First-principles data

PET-MAD (a learned potential) run on Σ27(115) grain boundary in Cu (second configuration) finished: boundary energy = 0.8 J/m², excess volume = 0.329 Å
PET-MAD (a learned potential) run on Pd hopping along Si⁴⁺-O-Si⁴⁺ in amorphous SiO2, model A (across 5: Si-O-Si 125°) at +4.0% strain finished: energy change in the hop = -0.534 eV, migration barrier = 0.23 eV
r2SCAN (VASP, relaxed, spin orbit: False) run on In for Si in plane 3 (site 1, with 4 Si as neighbours) at a contact of amorphous Ti0.62Si0.38 on Si, sample 1 finished: segregation energy from the bulk = -0.464 eV, shift of the electron barrier = 0.281 eV, volume added by the dopant = 6.50 Å³
DFT-r2SCAN run on sample 13 of the contact of amorphous Ti₀.₅₀(Si,Ge)0.50 on Si₀.₅Ge₀.₅ with Ge replaced by Ga at plane 5, site 3 (1 Ge and 3 Si neighbours) finished: volume added by the dopant = -3.49 Å³, energy left once the dopant is taken out = 4e-05 eV, volume change left once the dopant is taken out, in size = 0.17 Å³